First-principles data

TASK run on Si_C substitutional defect near the nitrided SiO2/4H-SiC(11-20) interface, at a depth of 5.3 Å in the 4H-SiC from interface 2, site bound to 4 Si (remark: one site in one model; shallow levels aren't counted) finished: equilibrium defect charge at E_F − E_V = 0, referenced to the 4H-SiC valence band = 1 e, stable charge state for E_F at the 4H-SiC conduction band minimum = 0.00 e
HSE06+D3(BJ) run on hydrogen interstitial (H_i) in the vicinity of the monolayer WSe2/a-HfO2 interface, 0.4 Å inside 1L WSe2 from interface #2, 1 O neighbours at charge +1, 2 Hf neighbours at charge -1 (remark: one site in one model; one charge is only metastable; its depth differs with its charge; this method missed its lab check; includes rebonding) finished: 1D configuration coordinate offset ΔQ, charge states +1/-1 = 16.7 amu^½ Å
r²SCAN run on hexagonal molybdenum monocarbide (MoC) (P-6m2), Ag diffusing by the vacancy mechanism, substituting for Mo, as a complex with a vacant Mo site (remark: not checked against measurements; activation energies built on it missed their lab check) finished: migration energy in the (001) plane = 3.43 eV, upper bound on the migration barrier for three-dimensional diffusion = 3.67 eV, peak energy of the highest impurity–vacancy exchange step, measured from the most strongly bound impurity–vacancy pair = 2.52 eV
HSE run on α-quartz silicon(IV) oxide (P3221), complex of the Cu interstitial and C on the O site (Cu_i–C_O), total spin moment of 0 μB in the +3 charge state and 1 μB in the +2 charge state, with a metastable structure in the +2 charge state (remark: the same atoms are lower as another defect; a lower electronic state was found; the pair isn't bound at some charges; an unsure charge correction; one vibration describes it poorly; such barriers missed their lab check, and real ones can be far lower) finished: classical barrier for hole capture at charge state +2 (configuration-coordinate diagram) = 0.02 eV, activation barrier for capture of a hole at charge +2, Marcus model = 0.01 eV
r2SCAN + defect scattering theory run on tetragonal lanthanum disilicide (LaSi2) (I41/amd), complex of a La vacancy and the O interstitial (V_La–O_i) (remark: not checked against measurements; probably only metastable against splitting into two defects) finished: orientationally averaged specific residual resistivity (dilute limit) = 24.4 μΩ cm per at.%, specific residual resistivity along the a axis (dilute limit) = 22.0 μΩ cm per at.%, residual resistivity increase per at.% of defects along [001], dilute limit = 29.3 μΩ cm per at.%
r2SCAN+rVV10 on rescaled rev-vdW-DF2 geometries run on Ni substituting for one Mo atom at a depth of 3.0 Å in Mo(100) (remark: the same calculation in rev-vdW-DF2 missed its lab check on pure metals; reference state: run without spin, though it may be magnetic) finished: segregation energy E_seg with respect to the same type of site at a depth of 4.6 Å (negative if this site is favoured) = 0.05 eV
HSE06-D3(BJ)//r2SCAN+rVV10 run on a-Si2N2O slab carrying 1.7 NH2, 3.4 OH and 3.4 NH per nm² of surface, etch step (*N)(*O)2Si(NH2) + HF(g) + HF(g) → (*O)2SiF(NH2) + *NH + HF(g) (HF breaking the Si-N back bond, with a second HF as the proton's relay), site: Si, initial bonds: O 1.63 Å, O 1.64 Å, N 1.71 Å, N 1.72 Å, bond broken: 1.72 Å, cell area: 1.18 nm² (remark: its edge-sharing tetrahedra may be unusually reactive; one patch of a glass that a learned potential made; one site of one small amorphous model; the surface is metastable, as it has a lower form) finished: theoretical E_g (thin slab with surface states, after the step, any gaseous product desorbed) = 5.08 eV, E_HOMO − E_vac of the slab (after the step, any gaseous product desorbed) = -6.11 eV, slab LUMO energy vs. vacuum after reaction, with any gas-phase product removed = -1.03 eV
r2SCAN+rVV10 run on free-standing porous graphene (one hexagon of six atoms removed, all 6 edge atoms singly H-terminated) with one O2 molecule on it, at the TS for diffusion through the layer (remark: within the noise) finished: imaginary vibrational frequency along the pathway with the membrane atoms frozen = 48 cm⁻¹
harmonic transition-state theory on r2SCAN+rVV10//rev-vdW-DF2 run on the reaction Ir(EtCp)(cod)* → Ir(cyclo[C(CHCH3)CHCHCHCH])(cod)* + H* on Ir(211) precovered with 5.5 H per nm², 1.82 nm² cell, cod: 1,5-cyclooctadiene (remark: the same calculation in rev-vdW-DF2 missed its lab check on clean surfaces' barriers; any barrier to entering the layer is left out; may be too fast, as any rise to the separated fragments isn't counted) finished: common logarithm of the reaction probability per surface collision from the gas phase at 300 °C, layer blocking not included = 0.0
LC-ωPBE-D3(BJ)/SMD//B3LYP-D4 run on breaking of the Sn-O bond in a cluster model of SnO2, Sn(OH)3-OSn(OH)3, on reaction with H3PO4 in the aqueous phase, 1 further explicit water, etchant at 1 mol/L, an alternative to the lowest path found, a path on which the metal first binds the new group (remark: this method missed its lab check; the metal has fewer neighbors than in many solids, so may react far more easily than its film; the metal may hold too few waters; ωB97M-V's barriers on metals are below measured ones; forms with a further bridge, which can be much lower, were left out) finished: Gibbs free energy barrier at 25 °C (largest rise from the reactants or any preceding minimum) = 44.8 kJ mol⁻¹
r2SCAN on HSE06 geometries run on β-trisilicon tetranitride, Rh on the Si site (RhSi), charge -1, spin 1, about C1 symmetry, nucleus: N with 2 Si at 1.67 to 1.68 Å and 1 Rh at 1.91 Å, 1.91 Å from the atom with the most spin finished: ¹⁴N NQCC = -1.73 MHz, Voronoi atomic spin population ρ = 0.193 electrons
HSE06 on r2SCAN geometries run on In_Mg-doped MgZnO2 (Pmc21) at 12.5% site fraction, 2.6×10²¹ In/cm³, ordered alloy, neutral dopants in a periodic supercell, undoped r2SCAN lattice parameters, without SOC (remark: not checked against measurements) finished: free electrons per dopant = 1, theoretical bandgap of the undoped material = 3.845 eV